Calculated properties

At the r²SCAN (CP2K, on a learned potential's structure) level, a Σ7(123) grain boundary in Cu with S in hole 1, in a 2-fold cell shows a specific resistance of 0.4512 fΩ m².
According to LDA (SIESTA, unrelaxed, minimal basis), the Ru (11-21) GB + O interstitial (site #3) has a specific resistance of 0.3541 fΩ m².
At the r²SCAN (CP2K, on a learned potential's structure) level, a Σ5(310) grain boundary in Cu with its roomy atom taken out shows a specific resistance of 0.3493 fΩ m².
At the LDA (SIESTA, on a learned potential's structure, single-ζ) level, a Σ13(320) grain boundary in Mo with S in hole 1 and its roomy atom taken out and S for its tight atom shows a specific resistance of 0.9916 fΩ m².
At the r²SCAN (our DFT code, on a learned potential's structure) level, the Ir Σ13(320) grain boundary shows a specific resistance of 0.3554 fΩ m².
According to r²SCAN (CP2K, on a learned potential's structure), an intergranular boundary parallel to (10-12) in Ru has a specific resistance of 0.5493 fΩ m².
According to LDA (CP2K, unrelaxed, minimal basis), a (11-24) grain boundary in Ru with C in hole 1 has a specific resistance of 0.4481 fΩ m².
At the LDA (SIESTA, on a learned potential's structure, single-ζ) level, the Ru (10-11) GB + S interstitial (site #2) shows a specific resistance of 0.6778 fΩ m².
At the r²SCAN (CP2K, on a learned potential's structure) level, a Σ19(116) grain boundary in Cu, second form, with C in hole 3 and C for its roomy atom and its tight atom taken out shows a specific resistance of 0.3681 fΩ m².